Simulation summary

beta-Si3N4, Ir_Si, net charge +1 per defect, number density 1 x 10^20/cm^3, scattering by free charge carriers excluded by r2SCAN + T-matrix and Boltzmann transport (remark: this method missed its lab check on dopants that give free carriers; this method makes the pure crystal's conductivity far too high) → mean phonon-defect scattering rate from the mass change alone (2 THz) 7.5 ns⁻¹, mean phonon-defect scattering rate from the mass change alone (3 THz) 110 ns⁻¹, mean phonon-defect scattering rate from the mass change alone (4 THz) 430 ns⁻¹, mean phonon-defect scattering rate from the mass change alone (6 THz) 140 ns⁻¹, mean phonon-defect scattering rate from the mass change alone (8 THz) 83 ns⁻¹, mean phonon-defect scattering rate from the mass change alone (12 THz) 71 ns⁻¹
fully passivated Si(100)-2×1 with one NH2 on each dimer atom along one side of the row and one H on each along the other, band of the rock of CH3 bonded to N (mixed with the rock of CH3 bonded to C; rock of CH2 bonded to C and N; the higher in wavenumber of 2 such; 3 modes per cell) at the reacting site after the step N-H* + Hf(NEtMe)4 → N-Hf(NEtMe)3* + HNEtMe, simulation cell of 1.2 nm² by r2SCAN+rVV10 (remark: the product may have lower forms) → harmonic wavenumber of the band's lowest mode 1216 cm-1, harmonic wavenumber of the band's highest mode 1227 cm-1